formula	functional	remark	ideal work of separation [J/m^2]
(21-31) twin boundary in hcp Zr	r2SCAN meta-GGA	not checked against measurements; r2SCAN puts another bulk phase lower; may depend on the cell's size; the boundary is a wide layer	3.00